- 2×1-reconstructed clean Ge(001), neutral Te atom on Ge's site, cell cross-section 1.28 nm² parallel to the surface: rev-vdW-DF2//r²SCAN+rVV10 (remark: r2SCAN+rVV10 missed its lab check; its electronic state is in doubt; may include the trapping of the dopant's carrier) ΔE<sub>seg</sub> (L9 → L3, trough site between dimer rows), <0 favourable -0.55 eV
- clean Si(001) (2×1) with two atomic layers of Ge on top, neutral Te atom on Si's site, cell cross-section 2.36 nm² parallel to the surface: rev-vdW-DF2//r²SCAN+rVV10 (remark: r2SCAN+rVV10 missed its lab check; may include the trapping of the dopant's carrier) ΔE<sub>seg</sub> (L9 → L3, trough site between dimer rows), <0 favourable -0.84 eV, E(layer 6) − E(layer 9) -0.17 eV
- Br-covered Si(001)-2×1, neutral N atom on Si's site, 2.36 nm² cell: HSE06-D3(BJ)//r²SCAN+rVV10 (remark: r2SCAN+rVV10 missed its lab check; includes a rearrangement of the surface) ΔE<sub>seg</sub> (L9 → L3, trough site between dimer rows), <0 favourable 0.24 eV, layer-9-to-layer-3 segregation energy, beneath-dimer-row position, negative values favour segregation -0.45 eV, segregation energy from layer 9 to layer 4 (between dimer rows), negative if favorable 0.22 eV, segregation energy from the ninth to the fourth atomic layer (under a dimer row), negative if favourable -0.31 eV, E(layer 6) − E(layer 9) 0.01 eV